DFT results

According to PET-OMat-S (machine-learned potential), Cu2CdHg3Ga2Se8 in C2 has a bulk modulus of 50 GPa.